Zn₃Pt₂SrBa in Cm by PET-OMat-S (machine-learned potential) => ΔE_f -0.6 eV per atom
InGaSbAs in Pmm2 by HSE06 (remark: doubtful: it includes the strain energy of another functional's geometry) => ΔE_f -0.3 eV per atom
rubidium germanium trichloride (RbGeCl₃) in Pmn2₁ by HSE06 => ΔE_f -1.3 eV per atom
PbAu₆Ti in C2/m by GGA-PBEsol => ΔE_f -0.2 eV per atom
SrSb₄O₆Br₂ in I4/mmm by HSE06+D3(BJ) => ΔE_f -1.5 eV per atom
GeSnS₂Te₂ in P3̄m1 by LDA (remark: doubtful: it includes the strain energy of another functional's geometry) => ΔE_f -0.2 eV per atom
Sc₄AsP₃S₈Se₈ in C2 by GGA-PBEsol => ΔE_f -0.7 eV per atom
ZrSn2S6 in P-31m, P-31m order with 33% unlike pairs by r2SCAN+D3(BJ) => ΔE_f -1.0 eV per atom
AlCr₃ in Pm3̄n by WC => ΔE_f -0.1 eV per atom
MoReS₄, atomically thin sheet by r²SCAN => ΔE_f -0.7 eV per atom
L12 FeNi₃ by r²SCAN => ΔE_f -0.1 eV per atom
PbAl₂MgO₆ in R3 by RPA@r2SCAN => ΔE_f -2.6 eV per atom
α-carbon monoxide by r2SCAN+rVV10 => ΔE_f -0.3 eV per atom
GaCoIrV in F4̄3m by RPA@PBEsol (remark: doubtful: it includes the strain energy of another functional's geometry) => ΔE_f -0.4 eV per atom
C₈H₈BrNSe₂ in P2₁ by r2SCAN+D3(BJ) => ΔE_f 0.0 eV per atom
InScO₃ in Pmn2₁ by TPSS (remark: doubtful: it includes the strain energy of another functional's geometry) => ΔE_f -2.4 eV per atom
ordered Mg₃In₀.₅Al₀.₅ in P4/mmm by HSE06 (remark: doubtful: it includes the strain energy of another functional's geometry) => ΔE_f -0.1 eV per atom
MoZnBa₂O₆ in Fm3̄m by GGA-PBEsol => ΔE_f -2.5 eV per atom
NbMoSeTe₃ in P3m1 by r2SCAN+rVV10 (remark: doubtful: it includes the strain energy of another functional's geometry) => ΔE_f -0.5 eV per atom
Zn₄Mg₃CdSe₈ in P3m1 by vdW-DF3-opt1 (remark: doubtful: it includes the strain energy of another functional's geometry) => ΔE_f -0.9 eV per atom
IrTeBr in P3m1 by rev-vdW-DF2 => ΔE_f -0.3 eV per atom
BiMgF₆ in C2/m by MS-PBEl (remark: doubtful: it includes the strain energy of another functional's geometry) => ΔE_f -2.3 eV per atom
Sn₃Mg₃Se₂Te₄ in C2/m by optB88-vdW (remark: doubtful: it includes the strain energy of another functional's geometry) => ΔE_f -0.7 eV per atom
Nb₆TiC₂N₅ in Imm2 by r2SCAN+SOC (remark: doubtful: it includes the strain energy of another functional's geometry) => ΔE_f -1.1 eV per atom
AlAg₇ in Fm3̄m by r²SCAN => ΔE_f 0.0 eV per atom
SnNi5 in P-62m by HSE06 (remark: doubtful: the cell isn't fully relaxed) => ΔE_f -0.1 eV per atom
Al₂GaFe₅ in P4/mmm by OFR2 (remark: doubtful: it includes the strain energy of another functional's geometry) => ΔE_f -0.2 eV per atom
CaAg2O4 in I41/a by optPBE-vdW => ΔE_f -1.2 eV per atom
MgCdZn2O4 in I-42m by HSE06 (remark: doubtful: it includes the strain energy of another functional's geometry) => ΔE_f -1.7 eV per atom
AlGa₂ScN₄ in Pmm2 by WC => ΔE_f -1.0 eV per atom
ZrZnCu₂Se₄ in Ama2 by PET-OMat-S (machine-learned potential) => ΔE_f -0.6 eV per atom
Zr₃Si₅C₈ in P3m1 by SevenNet-l3i5 (machine-learned potential) => ΔE_f 0.0 eV per atom